formula  symmetry  case  functional  ionization potential [eV]
Pb4O2SBr2  C2/m  (010) surface, 6.1 Å film  DFT-LDA  5.2
trigonal lithium hafnium bromide (Li2HfBr6)  P-31m  2D sheet, 1L  TM  7.4
orthorhombic magnesium zirconium nitride (MgZrN2)  Pnma  (100) slab, 9.6 Å thick  r2SCAN+D3(BJ)-ATM  4.3
TlAuI6  C2/m  (100) surface, 14.7 Å film  optB88-vdW  5.9
monoclinic Ba2SiO2S2(010) surface  P21/m  15.1 Å thick  HSE12s  6.2
hexagonal CmCl3(10-10) surface  P63/m  19.1 Å thick  r2SCAN meta-GGA  8.0
rhombohedral Sr4HgPb2 intermetallic  R-3m  (0001) slab, 9.2 Å thick  HSE06 hybrid DFT  2.7
orthorhombic ordered PbSe0.5Te0.5(100) surface  Pmn21  11.4 Å thick  WC  4.6
La2SnI2  P-3m1  sheet, 1 layer  r2SCAN+D3(BJ)  4.6
monoclinic hafnium tin selenide (HfSnSe4)  P21/m  2D sheet, 2L  MS-B86bl  5.8
tetragonal hafnium oxide(101) surface  -  8.8 Å thick  r2SCAN meta-GGA  7.1
monoclinic Ag2HgGeSSe3(010) surface  Cm  12.4 Å thick  HISS  6.7